Calculated properties

Ba2NaTlI6 in P4/mmm by PBE -> atomic volume 60.7 Å3/atom
Ni2ZrHfSi4 in Pm, ε_biax = -0.75% in the (001) plane by PBEsol -> atomic volume 13.8 Å3/atom
NbTaLi2O6 in R3, P = 6 GPa by PET-MAD-S 1.6 (machine-learned potential) -> atomic volume 10.4 Å3/atom
Cs4CdPb3Br12 in Im-3m by PBEsol -> atomic volume 38.6 Å3/atom
Ge2BiSb3Te8 in Cm by r2SCAN -> atomic volume 31.2 Å3/atom
Zn3CdMg2O6 in P3m1, ε_biax = -1% in the (11-20) plane by PBEsol+D3 -> atomic volume 9.8 Å3/atom
Ni6CoMn in R-3m by MACE-MPA-0 (machine-learned potential) -> atomic volume 11.2 Å3/atom
TiNiZn2 in Fm-3m by r2SCAN -> atomic volume 13.2 Å3/atom